Within r²SCAN, the hafnium ruthenium boride Hf3Ru5B2 (space group P4/mbm, No. 127) is found to have a nearest neighbours (Ru–B) of 2.20 Å, a nearest neighbours (Hf–Ru) of 2.69 Å and a nearest neighbours (Hf–B) of 2.71 Å. the Mn-Fe-Pt compound MnFePt6 (space group P4/mmm, No. 123) was studied in r²SCAN, where its nearest neighbours (Fe–Pt) equals 2.74 Å, its nearest neighbours (Pt–Pt) equals 2.74 Å and its nearest neighbours (Mn–Pt) equals 2.75 Å. the nickel germanide Ni7Ge3 (space group C2/m, No. 12) was studied in r²SCAN, where its nearest neighbours (Ni–Ge) equals 2.37 Å. the cesium palladium fluoride Cs3PdF5 (space group P4/mbm, No. 127) was studied in r²SCAN, where its nearest neighbours (Pd–F) equals 1.97 Å and its nearest neighbours (Cs–F) equals 2.90 Å. CrCo2Ir (space group Ama2) was studied in r²SCAN, where its nearest neighbours (Co–Co) equals 2.50 Å and its nearest neighbours (Cr–Ir) equals 2.54 Å. the potassium silver vanadium telluride KAg3VTe4 (space group R3m, No. 160) was studied in r²SCAN+rVV10, where its nearest neighbours (V–Te) equals 2.60 Å, its nearest neighbours (Ag–Te) equals 2.77 Å and its nearest neighbours (K–Te) equals 3.32 Å. Within r²SCAN, the Zr-Mn-Fe compound Zr5Mn4Fe (space group P4/mmm, No. 123) is found to have a nearest neighbours (Zr–Fe) of 2.77 Å and a nearest neighbours (Zr–Mn) of 2.92 Å. Within r²SCAN+U, Ba2CuP2O8 (space group C2/m, No. 12) is found to have a nearest neighbours (P–O) of 1.52 Å, a nearest neighbours (Cu–O) of 1.95 Å and a nearest neighbours (Ba–O) of 2.63 Å. Within r²SCAN, La2Pt4Zn3In (space group P-4m2) is found to have a nearest neighbours (Pt–Zn) of 2.50 Å, a nearest neighbours (Pt–In) of 2.69 Å and a nearest neighbours (La–Zn) of 3.25 Å. the Au-In-Ga compound AuInGa3 (space group P21/m, No. 11) was studied in r²SCAN, where its nearest neighbours (Au–Ga) equals 2.63 Å and its nearest neighbours (In–Ga) equals 2.94 Å. Cm6OsO12 (space group R-3, No. 148) was studied in r²SCAN, where its nearest neighbours (Os–O) equals 1.98 Å and its nearest neighbours (Cm–O) equals 2.26 Å. the V-Mn compound V13Mn2 (space group P-1, No. 2) was studied in r²SCAN, where its nearest neighbours (V–Mn) equals 2.47 Å and its nearest neighbours (V–V) equals 2.52 Å. the Cu-Ag compound Cu2Ag3 (space group P4/nmm, No. 129) was studied in r²SCAN, where its nearest neighbours (Cu–Cu) equals 2.46 Å, its nearest neighbours (Cu–Ag) equals 2.69 Å and its nearest neighbours (Ag–Ag) equals 2.89 Å. Sr2MnPdO6 (space group R-3m) was studied in r²SCAN+U, where its nearest neighbours (Mn–O) equals 1.88 Å, its nearest neighbours (Pd–O) equals 1.98 Å and its nearest neighbours (Sr–O) equals 2.71 Å. the Mg-Pd-Pt compound Mg3Pd2Pt (space group P-3m1, No. 164) was studied in r²SCAN, where its nearest neighbours (Mg–Pd) equals 2.71 Å and its nearest neighbours (Mg–Pt) equals 2.71 Å. PdNi3TiZr2As4 (space group Pm, No. 6) was studied in r²SCAN, where its nearest neighbours (Ni–As) equals 2.34 Å, its nearest neighbours (Pd–As) equals 2.49 Å, its nearest neighbours (Ti–As) equals 2.50 Å and its nearest neighbours (Zr–Ni) equals 2.71 Å.